Relaxed structures from a DFT study of interstitial Ge at the Lomer edge dislocation in Ge (Fd-3m)

They can include metastable forms and reference structures, such as a clean host or a free molecule. Learned potentials proposed many of the starting structures, and made any amorphous part.

The defect in the dipole's cell (Ge561), relaxed in r2SCAN:
561
Lattice="19.962 -20.1924 -2.0262 19.9653 20.1924 1.9898 0 0 16.0607" pbc="T T T"
Ge 32.715 -6.378 -0.065
Ge 30.689 -4.884 -0.092
Ge 20.031 -18.034 -0.019
Ge 18.148 -16.553 -0.018
Ge 22.139 -16.592 -0.021
Ge 20.482 -12.271 -0.018
Ge 24.494 -12.275 -0.024
Ge 16.58 -12.208 -0.013
Ge 12.643 -12.095 -0.009
Ge 26.567 -10.857 -0.027
Ge 10.637 -10.761 -0.008
Ge 14.65 -10.77 -0.011
Ge 18.555 -10.789 -0.014
Ge 22.494 -10.822 -0.021
Ge 8.652 -6.766 -0.007
Ge 12.649 -6.767 -0.011
Ge 16.528 -6.603 -0.011
Ge 20.417 -6.474 -0.01
Ge 24.446 -6.463 -0.026
Ge 28.596 -6.352 -0.047
Ge 10.65 -5.47 -0.009
Ge 6.787 -5.259 -0.008
Ge 14.515 -5.261 -0.011
Ge 18.369 -5.051 -0.013
Ge 22.37 -5.018 -0.002
Ge 26.443 -4.999 -0.045
Ge 34.833 -4.967 -0.041
Ge 9.403 -1.307 -0.009
Ge 11.895 -1.309 -0.01
Ge 5.635 -0.818 -0.005
Ge 15.658 -0.818 -0.014
Ge 1.602 -0.742 -0.003
Ge 19.695 -0.736 -0.011
Ge 23.739 -0.671 -0.016
Ge 37.488 -0.69 -0.037
Ge 27.872 -0.601 0.02
Ge 33.385 -0.556 -0.04
Ge 30.787 -3.402 1.897
Ge 28.542 -2.199 1.899
Ge 24.883 2.458 1.88
Ge 22.892 3.845 1.904
Ge 19.676 -19.444 1.989
Ge 22.323 -15.158 1.987
Ge 18.34 -15.134 1.99
Ge 20.382 -13.7 1.988
Ge 24.416 -13.742 1.983
Ge 16.506 -13.579 1.995
Ge 10.645 -9.422 1.998
Ge 14.659 -9.426 1.995
Ge 18.563 -9.392 1.993
Ge 22.503 -9.368 1.987
Ge 26.575 -9.353 1.981
Ge 30.618 -9.354 1.976
Ge 8.632 -8.097 2
Ge 12.658 -8.098 1.996
Ge 16.587 -7.978 1.995
Ge 20.496 -7.911 1.992
Ge 24.51 -7.923 1.986
Ge 28.597 -7.848 1.976
Ge 10.654 -4.169 1.998
Ge 6.876 -3.899 1.999
Ge 14.434 -3.897 1.996
Ge 18.206 -3.624 1.991
Ge 22.251 -3.555 2.005
Ge 26.39 -3.553 1.965
Ge 34.984 -3.507 1.97
Ge 8.879 -2.597 1.997
Ge 12.427 -2.595 1.998
Ge 5.197 -2.215 2.003
Ge 16.115 -2.212 1.995
Ge 20.095 -2.137 1.998
Ge 37.162 -2.112 1.969
Ge 24.209 -2.042 2.008
Ge 33.024 -1.994 1.96
Ge 8.267 1.971 2.001
Ge 13 1.972 1.993
Ge 4.095 2.113 2.005
Ge 17.153 2.124 1.987
Ge 21.146 2.209 1.961
Ge 36.033 2.22 1.975
Ge 28.749 2.508 1.999
Ge 32.351 2.613 1.977
Ge 10.633 3.237 1.996
Ge 6.293 3.494 2.001
Ge 14.963 3.502 1.991
Ge 19.049 3.63 1.986
Ge 26.779 3.903 1.989
Ge 34.359 3.914 1.977
Ge 30.519 4.125 1.995
Ge 8.617 7.819 1.997
Ge 12.669 7.819 1.993
Ge 16.748 7.926 1.989
Ge 20.741 7.96 1.982
Ge 24.658 7.996 1.981
Ge 28.589 8.109 1.984
Ge 10.645 9.322 1.994
Ge 14.681 9.338 1.99
Ge 18.736 9.396 1.989
Ge 22.687 9.417 1.983
Ge 26.587 9.436 1.983
Ge 24.741 13.592 1.983
Ge 16.84 13.74 1.988
Ge 20.867 13.708 1.987
Ge 22.904 15.142 1.986
Ge 18.927 15.163 1.988
Ge 26.338 -0.265 2.906
Ge 20.035 -18.035 3.996
Ge 18.153 -16.553 3.996
Ge 22.142 -16.592 3.993
Ge 20.482 -12.272 3.996
Ge 24.495 -12.275 3.991
Ge 16.581 -12.208 4.001
Ge 12.643 -12.096 4
Ge 26.568 -10.856 3.989
Ge 10.639 -10.758 4.005
Ge 14.649 -10.771 4
Ge 18.556 -10.789 4
Ge 22.495 -10.823 3.993
Ge 8.652 -6.766 4.007
Ge 12.648 -6.767 4.003
Ge 16.527 -6.603 4.001
Ge 20.412 -6.478 3.997
Ge 24.447 -6.452 3.993
Ge 28.591 -6.337 3.991
Ge 32.692 -6.344 3.986
Ge 10.65 -5.47 4.005
Ge 6.788 -5.259 4.007
Ge 14.514 -5.26 4.003
Ge 18.368 -5.05 3.997
Ge 22.361 -5.022 3.994
Ge 26.444 -4.981 3.993
Ge 34.829 -4.961 3.982
Ge 30.659 -4.826 3.985
Ge 9.398 -1.31 4.005
Ge 11.888 -1.31 4.005
Ge 28.356 -0.997 4.023
Ge 5.635 -0.818 4.01
Ge 15.638 -0.816 4
Ge 1.602 -0.742 4.012
Ge 19.648 -0.732 3.996
Ge 37.488 -0.691 3.978
Ge 23.59 -0.618 4.018
Ge 33.374 -0.569 3.981
Ge 7.863 0.556 4.008
Ge 13.412 0.56 4.001
Ge 3.757 0.695 4.012
Ge 17.498 0.714 3.999
Ge 21.466 0.826 3.992
Ge 35.602 0.813 3.979
Ge 29.372 1.2 3.995
Ge 31.863 1.317 3.978
Ge 25.07 1.363 4.03
Ge 10.638 4.772 4.005
Ge 6.427 4.955 4.008
Ge 14.843 4.961 4.001
Ge 18.897 5.059 3.998
Ge 22.838 5.133 3.999
Ge 26.726 5.277 3.99
Ge 34.458 5.269 3.986
Ge 30.577 5.455 3.986
Ge 8.587 6.302 4.006
Ge 12.687 6.305 4.003
Ge 16.809 6.465 4
Ge 20.813 6.549 4.002
Ge 24.718 6.63 3.991
Ge 28.596 6.779 3.993
Ge 32.579 6.758 3.984
Ge 14.695 10.836 4
Ge 18.749 10.841 3.998
Ge 22.694 10.807 3.993
Ge 26.592 10.775 3.991
Ge 24.668 12.222 3.991
Ge 12.687 12.34 3.998
Ge 16.751 12.281 3.999
Ge 20.765 12.284 3.995
Ge 19.113 16.596 3.996
Ge 23.09 16.558 3.994
Ge 21.212 18.041 3.994
Ge 19.677 -19.442 6.004
Ge 22.325 -15.158 6.001
Ge 18.343 -15.134 6.004
Ge 20.384 -13.7 6.002
Ge 24.417 -13.741 5.998
Ge 16.509 -13.58 6.009
Ge 10.646 -9.422 6.013
Ge 14.659 -9.427 6.007
Ge 18.562 -9.392 6.007
Ge 22.501 -9.368 5.999
Ge 26.574 -9.353 5.997
Ge 30.618 -9.353 5.997
Ge 8.634 -8.096 6.014
Ge 12.659 -8.098 6.01
Ge 16.586 -7.979 6.007
Ge 20.494 -7.912 6.003
Ge 24.507 -7.924 5.998
Ge 28.596 -7.848 6
Ge 10.65 -4.169 6.012
Ge 6.873 -3.898 6.014
Ge 14.427 -3.899 6.011
Ge 18.185 -3.631 6.004
Ge 22.194 -3.575 5.994
Ge 26.31 -3.511 6
Ge 34.962 -3.498 5.99
Ge 8.876 -2.596 6.013
Ge 12.422 -2.596 6.012
Ge 5.195 -2.215 6.018
Ge 16.104 -2.212 6.006
Ge 20.065 -2.14 6.002
Ge 24.105 -2.059 5.996
Ge 37.151 -2.109 5.986
Ge 32.994 -1.984 6
Ge 8.269 1.971 6.016
Ge 13.005 1.973 6.01
Ge 4.097 2.113 6.02
Ge 17.164 2.126 6.009
Ge 21.162 2.201 6.026
Ge 36.042 2.218 5.986
Ge 28.78 2.525 5.979
Ge 32.362 2.602 5.992
Ge 10.636 3.238 6.013
Ge 6.295 3.494 6.016
Ge 14.969 3.503 6.012
Ge 19.063 3.633 6.011
Ge 26.825 3.924 6.004
Ge 34.366 3.907 5.993
Ge 30.547 4.132 5.981
Ge 8.618 7.819 6.014
Ge 12.67 7.82 6.011
Ge 16.749 7.927 6.01
Ge 20.741 7.961 6.012
Ge 24.66 7.996 6.002
Ge 28.591 8.113 5.999
Ge 10.646 9.323 6.012
Ge 14.682 9.338 6.01
Ge 18.736 9.398 6.01
Ge 22.688 9.416 6.002
Ge 26.588 9.438 6
Ge 24.741 13.592 5.998
Ge 16.837 13.743 6.008
Ge 20.865 13.709 6.004
Ge 22.904 15.142 6.001
Ge 18.925 15.164 6.004
Ge 30.706 -3.354 6.05
Ge 28.404 -2.152 6.134
Ge 22.959 3.778 6.062
Ge 25.004 2.409 6.179
Ge 20.039 -18.034 8.012
Ge 22.145 -16.592 8.008
Ge 18.161 -16.549 8.012
Ge 20.482 -12.271 8.01
Ge 24.494 -12.275 8.006
Ge 16.582 -12.209 8.016
Ge 12.645 -12.098 8.013
Ge 26.566 -10.856 8.004
Ge 10.646 -10.755 8.023
Ge 14.65 -10.771 8.014
Ge 18.556 -10.789 8.014
Ge 22.494 -10.822 8.007
Ge 8.651 -6.766 8.022
Ge 12.646 -6.768 8.019
Ge 16.521 -6.608 8.016
Ge 20.405 -6.479 8.007
Ge 24.429 -6.461 8.009
Ge 32.693 -6.356 8.021
Ge 28.567 -6.331 8.007
Ge 10.649 -5.47 8.02
Ge 6.787 -5.258 8.022
Ge 14.511 -5.262 8.018
Ge 18.358 -5.054 8.012
Ge 22.35 -5.019 8.005
Ge 26.403 -4.974 8.009
Ge 34.821 -4.957 7.999
Ge 30.656 -4.854 8.04
Ge 9.401 -1.308 8.02
Ge 11.893 -1.31 8.02
Ge 5.635 -0.818 8.026
Ge 15.654 -0.818 8.015
Ge 1.601 -0.742 8.027
Ge 19.685 -0.739 8.012
Ge 23.719 -0.684 8.021
Ge 37.488 -0.69 7.994
Ge 27.855 -0.576 8.006
Ge 33.384 -0.556 8.003
Ge 7.863 0.555 8.024
Ge 13.424 0.558 8.016
Ge 3.757 0.696 8.027
Ge 17.526 0.703 8.012
Ge 21.56 0.766 8.013
Ge 25.59 0.831 8.023
Ge 35.609 0.824 7.997
Ge 29.36 1.306 8.014
Ge 31.851 1.312 8.001
Ge 10.639 4.772 8.021
Ge 6.429 4.955 8.023
Ge 14.846 4.962 8.02
Ge 18.901 5.058 8.023
Ge 26.75 5.287 8.011
Ge 34.462 5.268 8
Ge 30.584 5.453 7.989
Ge 8.588 6.302 8.022
Ge 12.689 6.305 8.021
Ge 16.813 6.464 8.019
Ge 20.809 6.559 8.037
Ge 24.729 6.627 8.01
Ge 28.611 6.791 8.012
Ge 32.583 6.757 7.993
Ge 14.694 10.838 8.019
Ge 18.749 10.843 8.017
Ge 22.695 10.81 8.009
Ge 26.594 10.778 8.006
Ge 24.67 12.224 8.007
Ge 12.685 12.341 8.024
Ge 16.75 12.282 8.017
Ge 20.765 12.285 8.011
Ge 19.105 16.598 8.012
Ge 23.087 16.56 8.009
Ge 21.208 18.043 8.009
Ge 22.834 5.149 8.062
Ge 19.678 -19.442 10.019
Ge 22.326 -15.158 10.017
Ge 18.346 -15.131 10.02
Ge 20.386 -13.698 10.018
Ge 24.417 -13.742 10.013
Ge 16.51 -13.579 10.025
Ge 10.648 -9.42 10.031
Ge 14.654 -9.433 10.026
Ge 18.561 -9.392 10.021
Ge 22.495 -9.371 10.017
Ge 26.566 -9.355 10.013
Ge 30.609 -9.35 10.01
Ge 8.636 -8.094 10.03
Ge 12.659 -8.097 10.028
Ge 16.581 -7.983 10.024
Ge 20.491 -7.91 10.018
Ge 24.498 -7.927 10.017
Ge 28.581 -7.844 10.013
Ge 10.648 -4.17 10.028
Ge 6.873 -3.897 10.03
Ge 14.424 -3.901 10.027
Ge 18.176 -3.637 10.021
Ge 22.16 -3.596 10.02
Ge 26.269 -3.507 10.014
Ge 34.95 -3.494 10.006
Ge 30.62 -3.263 10.009
Ge 8.876 -2.594 10.028
Ge 12.42 -2.597 10.028
Ge 5.193 -2.214 10.033
Ge 16.101 -2.215 10.023
Ge 20.053 -2.149 10.022
Ge 24.076 -2.108 10.025
Ge 37.145 -2.108 10.002
Ge 28.236 -1.984 10.023
Ge 32.976 -1.976 10.007
Ge 8.271 1.97 10.031
Ge 13.015 1.971 10.024
Ge 4.099 2.113 10.035
Ge 17.185 2.117 10.022
Ge 21.202 2.167 10.023
Ge 25.15 2.239 10.027
Ge 36.053 2.222 10.004
Ge 28.822 2.597 10.017
Ge 32.372 2.6 10.011
Ge 10.641 3.235 10.027
Ge 6.297 3.493 10.03
Ge 14.984 3.496 10.024
Ge 19.096 3.611 10.021
Ge 23.066 3.668 10.02
Ge 26.83 3.92 10.016
Ge 34.374 3.906 10.009
Ge 30.596 4.171 10.011
Ge 8.617 7.819 10.03
Ge 12.67 7.82 10.028
Ge 16.75 7.928 10.026
Ge 20.739 7.97 10.035
Ge 24.668 8 10.015
Ge 28.599 8.118 10.019
Ge 10.645 9.322 10.03
Ge 14.682 9.338 10.027
Ge 18.733 9.403 10.03
Ge 22.693 9.417 10.017
Ge 26.594 9.441 10.015
Ge 24.74 13.595 10.013
Ge 20.864 13.713 10.019
Ge 16.829 13.751 10.021
Ge 22.902 15.144 10.016
Ge 18.921 15.166 10.019
Ge 20.038 -18.034 12.027
Ge 22.144 -16.591 12.024
Ge 18.16 -16.549 12.027
Ge 20.48 -12.272 12.028
Ge 24.492 -12.277 12.021
Ge 16.582 -12.206 12.032
Ge 12.642 -12.099 12.044
Ge 26.564 -10.861 12.017
Ge 10.641 -10.758 12.038
Ge 14.648 -10.772 12.038
Ge 18.557 -10.786 12.031
Ge 22.492 -10.824 12.024
Ge 8.65 -6.766 12.039
Ge 12.645 -6.768 12.036
Ge 16.52 -6.608 12.032
Ge 20.399 -6.487 12.03
Ge 24.428 -6.458 12.023
Ge 28.56 -6.322 12.015
Ge 32.67 -6.328 12.011
Ge 10.648 -5.47 12.036
Ge 6.787 -5.257 12.038
Ge 14.51 -5.261 12.035
Ge 18.357 -5.055 12.03
Ge 22.341 -5.029 12.031
Ge 26.401 -4.967 12.022
Ge 34.815 -4.956 12.013
Ge 30.618 -4.799 12.012
Ge 9.402 -1.308 12.036
Ge 11.894 -1.309 12.036
Ge 5.635 -0.818 12.041
Ge 15.657 -0.818 12.031
Ge 1.601 -0.742 12.043
Ge 19.692 -0.742 12.032
Ge 23.734 -0.688 12.032
Ge 37.488 -0.69 12.009
Ge 27.822 -0.561 12.03
Ge 33.381 -0.556 12.013
Ge 7.864 0.556 12.039
Ge 13.427 0.557 12.032
Ge 3.757 0.696 12.042
Ge 17.532 0.699 12.03
Ge 21.573 0.757 12.029
Ge 25.596 0.842 12.038
Ge 35.609 0.824 12.011
Ge 29.353 1.305 12.02
Ge 31.846 1.311 12.018
Ge 10.642 4.769 12.034
Ge 6.429 4.954 12.038
Ge 14.855 4.956 12.031
Ge 18.917 5.045 12.025
Ge 22.884 5.09 12.018
Ge 26.742 5.279 12.025
Ge 34.463 5.268 12.017
Ge 30.599 5.472 12.021
Ge 8.589 6.299 12.035
Ge 12.695 6.298 12.032
Ge 16.826 6.454 12.027
Ge 20.843 6.521 12.021
Ge 24.732 6.627 12.02
Ge 28.608 6.781 12.022
Ge 32.596 6.772 12.018
Ge 14.695 10.833 12.038
Ge 22.697 10.813 12.022
Ge 26.596 10.782 12.02
Ge 18.738 10.86 12.025
Ge 24.67 12.227 12.021
Ge 12.686 12.332 12.044
Ge 16.74 12.292 12.028
Ge 20.765 12.287 12.025
Ge 19.101 16.599 12.027
Ge 23.085 16.56 12.025
Ge 21.205 18.043 12.025
Ge 19.677 -19.443 14.034
Ge 22.323 -15.158 14.033
Ge 18.34 -15.133 14.037
Ge 20.382 -13.7 14.035
Ge 24.415 -13.742 14.029
Ge 16.507 -13.577 14.039
Ge 10.645 -9.423 14.046
Ge 14.659 -9.426 14.043
Ge 18.563 -9.391 14.041
Ge 22.499 -9.371 14.032
Ge 26.572 -9.358 14.023
Ge 30.62 -9.361 14.013
Ge 8.633 -8.096 14.046
Ge 12.658 -8.099 14.043
Ge 16.586 -7.978 14.042
Ge 20.495 -7.91 14.042
Ge 24.505 -7.929 14.027
Ge 28.596 -7.858 14.01
Ge 10.649 -4.169 14.044
Ge 6.874 -3.897 14.046
Ge 14.427 -3.9 14.042
Ge 18.18 -3.636 14.038
Ge 22.169 -3.595 14.042
Ge 26.281 -3.507 14.03
Ge 34.954 -3.495 14.019
Ge 30.63 -3.271 14.019
Ge 8.877 -2.594 14.044
Ge 12.422 -2.597 14.043
Ge 5.194 -2.215 14.048
Ge 16.104 -2.215 14.039
Ge 20.059 -2.149 14.042
Ge 24.082 -2.103 14.043
Ge 37.147 -2.109 14.016
Ge 28.251 -1.986 14.037
Ge 32.979 -1.978 14.017
Ge 8.271 1.971 14.046
Ge 13.014 1.971 14.039
Ge 17.184 2.119 14.036
Ge 21.201 2.175 14.03
Ge 36.051 2.222 14.018
Ge 28.812 2.593 14.024
Ge 32.368 2.598 14.027
Ge 10.64 3.235 14.042
Ge 6.297 3.493 14.046
Ge 14.983 3.496 14.039
Ge 19.093 3.615 14.034
Ge 23.058 3.682 14.021
Ge 26.813 3.911 14.028
Ge 34.37 3.905 14.024
Ge 30.587 4.166 14.03
Ge 8.616 7.815 14.042
Ge 12.671 7.815 14.036
Ge 16.755 7.918 14.031
Ge 20.731 7.98 14.001
Ge 24.668 8.001 14.026
Ge 28.593 8.113 14.029
Ge 10.645 9.316 14.036
Ge 14.691 9.322 14.033
Ge 18.728 9.408 14.018
Ge 22.691 9.417 14.026
Ge 26.593 9.442 14.026
Ge 24.739 13.595 14.03
Ge 16.826 13.75 14.038
Ge 20.862 13.712 14.033
Ge 22.901 15.144 14.032
Ge 18.919 15.166 14.034
Ge 4.099 2.113 14.05
Ge 25.126 2.236 14.052
Ge 13.425 0.558 16.048
Ge 17.529 0.703 16.045
Ge 21.569 0.771 16.039
Ge 35.608 0.823 16.024
Ge 29.356 1.299 16.024
Ge 31.846 1.31 16.037
Ge 10.637 4.771 16.049
Ge 14.843 4.961 16.043
Ge 18.896 5.058 16.033
Ge 22.803 5.184 15.957
Ge 26.734 5.271 16.039
Ge 34.46 5.271 16.03
Ge 12.686 6.303 16.046
Ge 16.811 6.461 16.042
Ge 20.786 6.581 16.003
Ge 24.723 6.629 16.031
Ge 28.595 6.781 16.035
Ge 32.576 6.754 16.042
Ge 14.703 10.823 16.032
Ge 18.752 10.839 16.038
Ge 22.695 10.808 16.035
Ge 26.594 10.776 16.036
Ge 24.67 12.223 16.036
Ge 12.697 12.32 16.024
Ge 16.752 12.278 16.04
Ge 20.766 12.284 16.038
Ge 19.103 16.598 16.043
Ge 23.086 16.559 16.04
Ge 21.206 18.043 16.04
Ge 7.864 0.555 16.054
Ge 3.757 0.696 16.058
Ge 25.593 0.862 16.095
Ge 6.427 4.955 16.054
Ge 30.572 5.449 16.051
Ge 8.586 6.301 16.051
